First-principles data

Formula & Symmetry & Method & Result \\
\hline
TiFeGe & Pnma, orthorhombic & DFT (r2SCAN) & average atomic basin volume of titanium from Bader analysis 10.6 Å^3; average atomic basin volume of iron from Bader analysis 13.2 Å^3; average atomic basin volume of germanium from Bader analysis 19.1 Å^3 \\
Mg2AuInSe4 & I-42m, tetragonal & r²SCAN+rVV10 & average Mg Bader charge 1.65 e; average Au Bader charge 0.02 e; average In Bader charge 1.15 e; average Se Bader charge -1.12 e \\
BaAu4Bi & F-43m & DFT (r2SCAN) & interband imaginary permittivity ε″ at 0.5 eV 4.8; interband imaginary permittivity ε″ at 0.75 eV 27; interband imaginary permittivity ε″ at 1 eV 16; interband imaginary permittivity ε″ at 1.25 eV 38; interband imaginary permittivity ε″ at 1.5 eV 34; interband imaginary permittivity ε″ at 2 eV 26 \\
YZrZn3 & Cmcm & DFT (r2SCAN) & average Y Bader charge 1.62 e; average Zr Bader charge 1.15 e; average Zn Bader charge -0.92 e \\
ScIr3B3 & P6_3/m, hexagonal & DFT (r2SCAN) & modulus of rigidity (G) 76.6 GPa; E-modulus 202 GPa; Poisson's ratio 0.32; density ρ 12.7 g/cm3; bulk modulus under hydrostatic loading 179 GPa; universal anisotropy index (5G_V/G_R + K_V/K_R − 6) 0.38 \\
CoRh2Pt & I-4m2 & DFT (r2SCAN) & magnitude of the Co spin magnetic moment with spin-orbit coupling 2.23 Bohr magnetons; magnitude of the Pt spin magnetic moment with spin-orbit coupling 0.22 Bohr magnetons; net spin moment with SOC 2.93 μB per formula unit \\
TiRh4 & I4/m, tetragonal & DFT (r2SCAN) & Fermi-level density of states 0.66 per eV per atom \\
Y4ScAg & P4/mmm, tetragonal & DFT (r2SCAN) & magnetization M 0.12 μB per atom \\
C-type chromium metaphosphate & - & r²SCAN+U & elastic constant C44 56.1 GPa; elastic constant C55 59.8 GPa; elastic constant C66 71.6 GPa; elastic constant C15 -20.6 GPa; elastic constant C25 0.0 GPa; elastic constant C35 2.7 GPa \\
Cu2CdO4 & I4_1/amd, tetragonal & DFT (r2SCAN) & pressure derivative of the band gap -30.5 meV/GPa; calculated volume deformation potential of the band gap a_V 1.83 eV; calculated hydrostatic deformation potential of the lowest direct gap (dE/d ln V) 1.02 eV; bulk modulus under hydrostatic loading 59.9 GPa \\
AmZnPO & R-3m & DFT (r2SCAN) & average atomic basin volume of americium from Bader analysis 18.9 Å^3; average atomic basin volume of zinc from Bader analysis 13.3 Å^3; average atomic basin volume of phosphorus from Bader analysis 23.5 Å^3; average atomic basin volume of oxygen from Bader analysis 13.4 Å^3 \\
Ba2NdSbO6 & R-3, rhombohedral & DFT (r2SCAN) & number of 5p electrons per antimony atom in filled states 1.1; mean energy of the filled antimony 5p states measured from the valence band edge -3.76 eV; number of 2p electrons per oxygen atom in filled states 5.1; mean energy of the filled oxygen 2p states measured from the valence band edge -1.48 eV \\
Cs2Bi2PaS6 & C2/m, monoclinic & r²SCAN+rVV10 & mean atomic volume 32.4 A^3/atom \\
RaPbZrTiO6 & P4mm, tetragonal & DFT (r2SCAN) & electron effective mass 0.91 m_0 \\
Rb3ScSb2Te6 & C2/m, monoclinic & r²SCAN+rVV10 & pressure derivative of the band gap 37.7 meV/GPa; calculated volume deformation potential of the band gap a_V -1.20 eV; bulk modulus under hydrostatic loading 31.8 GPa \\
Ba2MoO3F4 & Cc, monoclinic & hybrid DFT (HSE06) & calculated band-gap energy 4.70 eV \\